transition-state theory with Eckart tunneling on PBE0-D3(BJ)//ωB97X-D3(BJ) predicts that the gas-phase protolysis Ti(N(CH3)2)2Cl2 + CH3OH → Ti(N(CH3)2)2(CH3O)Cl + HCl (remark: the same calculation in ωB97M-V missed its lab check on rates) has a log10(k<sub>∞</sub>/cm³ molecule⁻¹ s⁻¹) at 100 °C of -16.5, a log10(k<sub>∞</sub>/cm³ molecule⁻¹ s⁻¹) at 200 °C of -16.2, a log10(k<sub>∞</sub>/cm³ molecule⁻¹ s⁻¹) at 300 °C of -15.9 and a log10(k<sub>∞</sub>/cm³ molecule⁻¹ s⁻¹) at 400 °C of -15.7.
transition-state theory with Eckart tunneling on r²SCAN-D4//ωB97X-D3(BJ) predicts that the gas-phase ligand exchange Sb(N(CH3)2)3 + Zn(C2H5)2 → Sb(N(CH3)2)2(C2H5) + Zn(N(CH3)2)(C2H5) (remark: not checked against measurements) has a log10(k<sub>∞</sub>/cm³ molecule⁻¹ s⁻¹) at 100 °C of -22.2, a log10(k<sub>∞</sub>/cm³ molecule⁻¹ s⁻¹) at 200 °C of -21.1, a log10(k<sub>∞</sub>/cm³ molecule⁻¹ s⁻¹) at 300 °C of -20.3 and a log10(k<sub>∞</sub>/cm³ molecule⁻¹ s⁻¹) at 400 °C of -19.8.
transition-state theory with Eckart tunneling on PBE0-D3(BJ)//ωB97X-D3(BJ) predicts that the gas-phase protolysis WHF5 + H2 → WH2F4 + HF (remark: the same calculation in ωB97M-V missed its lab check on rates) has a log10(k<sub>∞</sub>/cm³ molecule⁻¹ s⁻¹) at 100 °C of -26.2, a log10(k<sub>∞</sub>/cm³ molecule⁻¹ s⁻¹) at 200 °C of -23.3, a log10(k<sub>∞</sub>/cm³ molecule⁻¹ s⁻¹) at 300 °C of -21.4 and a log10(k<sub>∞</sub>/cm³ molecule⁻¹ s⁻¹) at 400 °C of -20.0.
transition-state theory with Eckart tunneling on PBE0-D3(BJ)//ωB97X-D3(BJ) gives the gas-phase ligand exchange GeCl(CH3)3 + Al(CH3)3 → Ge(CH3)4 + Al(CH3)2Cl (remark: not checked against measurements) a log10(k<sub>∞</sub>/cm³ molecule⁻¹ s⁻¹) at 100 °C of -24.1, a log10(k<sub>∞</sub>/cm³ molecule⁻¹ s⁻¹) at 200 °C of -22.2, a log10(k<sub>∞</sub>/cm³ molecule⁻¹ s⁻¹) at 300 °C of -20.9 and a log10(k<sub>∞</sub>/cm³ molecule⁻¹ s⁻¹) at 400 °C of -20.0.